Simulation summary

crystal; symmetry; functional; bulk modulus [GPa]
trigonal beryllium aluminum oxide Be15Al4O21; P31m, no. 157; r²SCAN; 213
monoclinic Ge3Mo2O12; P2/m, no. 10; r2SCAN+rVV10; 96
cubic Bi2Ti2O7 (bismuth pyrotitanate); Fd-3m, no. 227; r²SCAN; 190
triclinic Al23VTe14S22; P1, no. 1; r2SCAN+rVV10; 31
orthorhombic MgZn(CN2)2; I2_12_12_1, no. 24; r²SCAN; 69
RaBa12O6(O2)7; I4/mmm; r²SCAN; 74
TlTa6W2Si8N20; P-6m2; PBEsol; 117
Ba4IrO7; Pc; r²SCAN; 80
Ta3Co2Ir9Cd4; Cmmm; r²SCAN; 185
half-Heusler titanium cobalt antimonide; F-43m, no. 216; r²SCAN; 154
Ga2GeSiSe2; R3m; r2SCAN+rVV10; 39
orthorhombic Hg2Cd3Se3S2; C222, no. 21; r2SCAN+rVV10; 57
tetragonal Li2CaSiO4 (lithium calcium silicate); I-42m, no. 121; r2SCAN+rVV10; 107
rhombohedral rhodium germanide Rh5Ge3; R-3m, no. 166; r²SCAN; 196
orthorhombic SnGe4Si3; Amm2, no. 38; r2SCAN+rVV10; 77
triclinic Ag2BiCuAl4O12; P-1, no. 2; r²SCAN; 212